SevenNet-l3i5 (machine-learned potential) run on HfZr4C4P [I4/mmm] finished: Voigt–Reuss–Hill shear modulus = 121.8 GPa, Young's modulus (Voigt–Reuss–Hill average) = 304.5 GPa, C11 = 364.8 GPa, C12 = 156.0 GPa, C13 = 86.53 GPa, C33 = 440.6 GPa
MACE-MPA-0 (machine-learned potential) run on hexagonal Ru7Pt intermetallic [No. 187] finished: Voigt–Reuss–Hill shear modulus = 183.5 GPa, Young's modulus (Voigt–Reuss–Hill average) = 464.3 GPa, C11 = 627.0 GPa, C12 = 203.2 GPa, C13 = 183.7 GPa, C33 = 578.9 GPa
MACE-MPA-0 (machine-learned potential) run on CrMoPt6 [P-6m2] finished: Voigt–Reuss–Hill shear modulus = 91.55 GPa, Young's modulus (Voigt–Reuss–Hill average) = 243.6 GPa, C11 = 407.6 GPa, C12 = 184.3 GPa, C13 = 152.7 GPa, C33 = 369.1 GPa
SevenNet-0 (machine-learned potential) run on tetragonal cerium zinc nitride Ce3ZnN [No. 123], on the lattice of La3ZnN finished: Voigt–Reuss–Hill shear modulus = 14.84 GPa, Young's modulus (Voigt–Reuss–Hill average) = 37.72 GPa, C11 = 48.05 GPa, C12 = 11.36 GPa, C13 = 23.34 GPa, C33 = 35.24 GPa
PET-OMat-S (machine-learned potential) run on monoclinic Cd3PCl3 [No. 6], on the lattice of Cd3AsCl3 finished: Voigt–Reuss–Hill shear modulus = 8.30 GPa, Young's modulus (Voigt–Reuss–Hill average) = 21.44 GPa, VRH Poisson's ratio = 0.292, longitudinal sound velocity vl (polycrystalline) = 2.909 km s⁻¹, transverse acoustic velocity vT in polycrystalline form = 1.577 km s⁻¹, θD^el = 162.1 K
DFT (PBEsol) run on hexagonal MoIr7 intermetallic [No. 187], on the lattice of MoCo7 finished: Voigt–Reuss–Hill shear modulus = 438.8 GPa, Young's modulus (Voigt–Reuss–Hill average) = 1174 GPa, C11 = 1860 GPa, C12 = 855.1 GPa, C13 = 840.5 GPa, C33 = 2066 GPa
Stillinger-Weber (force field) run on rhombohedral cadmium mercury zinc telluride CdHg2Zn2Te5 [No. 160] finished: Voigt–Reuss–Hill shear modulus = 17.81 GPa, Young's modulus (Voigt–Reuss–Hill average) = 47.45 GPa, C11 = 77.74 GPa, C12 = 36.78 GPa, C13 = 31.77 GPa, C33 = 70.33 GPa
PET-MAD-S 1.6 (machine-learned potential) run on Ca4RhAg3 [R-3m] finished: Voigt–Reuss–Hill shear modulus = 21.06 GPa, Young's modulus (Voigt–Reuss–Hill average) = 55.28 GPa, C11 = 76.84 GPa, C12 = 36.62 GPa, C13 = 32.15 GPa, C33 = 87.04 GPa
DFT (r2SCAN) run on orthorhombic lanthanum scandium oxide LaScO3 [No. 74] finished: Voigt–Reuss–Hill shear modulus = 82.01 GPa, Young's modulus (Voigt–Reuss–Hill average) = 210.6 GPa, VRH Poisson's ratio = 0.284, longitudinal sound velocity vl (polycrystalline) = 6.870 km s⁻¹, transverse acoustic velocity vT in polycrystalline form = 3.774 km s⁻¹
MACE-MPA-0 (machine-learned potential) run on tetragonal lutetium nickel manganese germanide Lu2Ni3MnGe4 [No. 115] finished: Voigt–Reuss–Hill shear modulus = 38.25 GPa, Young's modulus (Voigt–Reuss–Hill average) = 102.4 GPa, C11 = 138.0 GPa, C12 = 90.14 GPa, C13 = 87.08 GPa, C33 = 144.0 GPa
DFT (PBEsol) run on Mg2GeTe4 [I-42m] finished: Voigt–Reuss–Hill shear modulus = 7.87 GPa, Young's modulus (Voigt–Reuss–Hill average) = 21.12 GPa, C11 = 34.67 GPa, C12 = 12.63 GPa, C13 = 20.54 GPa
SevenNet-0 (machine-learned potential) run on monoclinic Nb2Ru7Co3 intermetallic [No. 6] finished: Voigt–Reuss–Hill shear modulus = 33.90 GPa, Young's modulus (Voigt–Reuss–Hill average) = 97.40 GPa, VRH Poisson's ratio = 0.437, longitudinal sound velocity vl (polycrystalline) = 5.313 km s⁻¹, transverse acoustic velocity vT in polycrystalline form = 1.781 km s⁻¹, θD^el = 251.2 K
PET-OMat-S (machine-learned potential) run on monoclinic NiPd7Al8 intermetallic [No. 8] finished: Voigt–Reuss–Hill shear modulus = 30.06 GPa, Young's modulus (Voigt–Reuss–Hill average) = 83.19 GPa, VRH Poisson's ratio = 0.384, longitudinal sound velocity vl (polycrystalline) = 4.799 km s⁻¹, transverse acoustic velocity vT in polycrystalline form = 2.085 km s⁻¹, θD^el = 282.4 K
rVV10 run on monoclinic C7H3F2N [No. 11] finished: Voigt–Reuss–Hill shear modulus = 5.07 GPa, Young's modulus (Voigt–Reuss–Hill average) = 13.50 GPa, VRH Poisson's ratio = 0.332
rev-vdW-DF2 run on rhombohedral hafnium sulfide HfS2 [No. 166] finished: Voigt–Reuss–Hill shear modulus = 22.20 GPa, Young's modulus (Voigt–Reuss–Hill average) = 55.79 GPa, C11 = 142.2 GPa, C12 = 28.15 GPa, C13 = 9.34 GPa
SG4 run on rhombohedral HgGaSbTe [No. 160] finished: Voigt–Reuss–Hill shear modulus = 20.58 GPa, Young's modulus (Voigt–Reuss–Hill average) = 53.76 GPa, C11 = 73.82 GPa, C12 = 29.97 GPa, C13 = 29.83 GPa, C33 = 91.09 GPa
PET-OMat-S (machine-learned potential) run on NbWOs6 [P-3m1] finished: Voigt–Reuss–Hill shear modulus = 157.1 GPa, Young's modulus (Voigt–Reuss–Hill average) = 404.5 GPa, C11 = 529.1 GPa, C12 = 225.4 GPa, C13 = 188.2 GPa, C33 = 591.5 GPa
PET-OMat-S+D3(BJ) (machine-learned potential) run on trigonal In2AlPAs2 [No. 156] finished: Voigt–Reuss–Hill shear modulus = 29.68 GPa, Young's modulus (Voigt–Reuss–Hill average) = 76.93 GPa, C11 = 107.3 GPa, C12 = 42.94 GPa, C13 = 36.39 GPa, C33 = 119.9 GPa
PET-OMat-S (machine-learned potential) run on rhombohedral indium gallium aluminum phosphide InGaAl5P7 [No. 160] finished: Voigt–Reuss–Hill shear modulus = 44.62 GPa, Young's modulus (Voigt–Reuss–Hill average) = 112.3 GPa, C11 = 144.3 GPa, C12 = 48.20 GPa, C13 = 39.18 GPa, C33 = 157.3 GPa
PET-MAD-S 1.6 (machine-learned potential) run on rhombohedral Al5N2PAs2 [No. 160] finished: Voigt–Reuss–Hill shear modulus = 50.74 GPa, Young's modulus (Voigt–Reuss–Hill average) = 129.7 GPa, C11 = 151.3 GPa, C12 = 57.17 GPa, C13 = 59.34 GPa, C33 = 240.1 GPa
r2SCAN+rVV10 run on trigonal FeGe2C6P6 [No. 147], on the lattice of FePb2C6P6 finished: Voigt–Reuss–Hill shear modulus = 7.44 GPa, Young's modulus (Voigt–Reuss–Hill average) = 8.94 GPa, C11 = 15.42 GPa, C12 = -6.98 GPa, C13 = -2.19 GPa
PET-OMat-S (machine-learned potential) run on tetragonal NiAgIr6 intermetallic [No. 123] finished: Voigt–Reuss–Hill shear modulus = 109.7 GPa, Young's modulus (Voigt–Reuss–Hill average) = 289.2 GPa, C11 = 374.3 GPa, C12 = 215.9 GPa, C13 = 207.7 GPa, C33 = 378.0 GPa
MACE-MPA-0 (machine-learned potential) run on tetragonal magnesium mercury zinc telluride Mg2Hg2ZnTe5 [No. 119] finished: Voigt–Reuss–Hill shear modulus = 14.17 GPa, Young's modulus (Voigt–Reuss–Hill average) = 37.60 GPa, C11 = 59.96 GPa, C12 = 18.20 GPa, C13 = 30.40 GPa, C33 = 48.31 GPa
PET-MAD-S 1.6 (machine-learned potential) run on rhombohedral Li2GeF6 [No. 146] finished: Voigt–Reuss–Hill shear modulus = 26.18 GPa, Young's modulus (Voigt–Reuss–Hill average) = 64.74 GPa, C11 = 92.70 GPa, C12 = 25.27 GPa, C13 = 18.79 GPa, C33 = 64.44 GPa
PET-MAD-S 1.6 (machine-learned potential) run on Y5SeP4 [R-3m] finished: Voigt–Reuss–Hill shear modulus = 50.99 GPa, Young's modulus (Voigt–Reuss–Hill average) = 124.6 GPa, C11 = 141.3 GPa, C12 = 34.45 GPa, C13 = 49.47 GPa, C33 = 121.6 GPa
MACE-MPA-0 (machine-learned potential) run on rhombohedral Hg3ZnSTe3 [No. 160] finished: Voigt–Reuss–Hill shear modulus = 15.26 GPa, Young's modulus (Voigt–Reuss–Hill average) = 40.45 GPa, C11 = 62.98 GPa, C12 = 28.39 GPa, C13 = 23.78 GPa, C33 = 70.59 GPa
PET-OMat-S (machine-learned potential) run on Ti3Nb3Ir2 [Pmm2] finished: Voigt–Reuss–Hill shear modulus = 70.48 GPa, Young's modulus (Voigt–Reuss–Hill average) = 188.4 GPa, VRH Poisson's ratio = 0.336, longitudinal sound velocity vl (polycrystalline) = 5.322 km s⁻¹, transverse acoustic velocity vT in polycrystalline form = 2.643 km s⁻¹, θD^el = 346.2 K
PET-OMat-S (machine-learned potential) run on hexagonal Mn5Ni intermetallic [No. 189] finished: Voigt–Reuss–Hill shear modulus = 97.58 GPa, Young's modulus (Voigt–Reuss–Hill average) = 244.0 GPa, C11 = 314.1 GPa, C12 = 112.1 GPa, C13 = 71.97 GPa, C33 = 327.6 GPa
PET-MAD-S 1.6 (machine-learned potential) run on monoclinic Cu4Ag2Al9 intermetallic [No. 12] finished: Voigt–Reuss–Hill shear modulus = 38.36 GPa, Young's modulus (Voigt–Reuss–Hill average) = 101.8 GPa, ΔE relative to the C2 configuration = 2.510 meV atom⁻¹, VRH Poisson's ratio = 0.327, longitudinal sound velocity vl (polycrystalline) = 5.278 km s⁻¹, transverse acoustic velocity vT in polycrystalline form = 2.677 km s⁻¹
PET-MAD-S 1.6 (machine-learned potential) run on tetragonal Ti2TaIr intermetallic [No. 123] finished: Voigt–Reuss–Hill shear modulus = 68.78 GPa, Young's modulus (Voigt–Reuss–Hill average) = 180.8 GPa, energy difference ΔE with respect to the Ama2 phase = 47.28 meV atom⁻¹, VRH Poisson's ratio = 0.314, longitudinal sound velocity vl (polycrystalline) = 4.574 km s⁻¹, transverse acoustic velocity vT in polycrystalline form = 2.380 km s⁻¹
PET-OMat-S (machine-learned potential) run on tetragonal calcium vanadium oxide Ca2VO4 [No. 139] finished: Voigt–Reuss–Hill shear modulus = 66.36 GPa, Young's modulus (Voigt–Reuss–Hill average) = 170.2 GPa, C11 = 200.1 GPa, C12 = 57.20 GPa, C13 = 108.9 GPa, C33 = 262.6 GPa
rev-vdW-DF2 run on In3Se2S [P3m1] finished: Voigt–Reuss–Hill shear modulus = 14.75 GPa, Young's modulus (Voigt–Reuss–Hill average) = 37.40 GPa, C11 = 65.11 GPa, C12 = 21.08 GPa, C13 = 13.21 GPa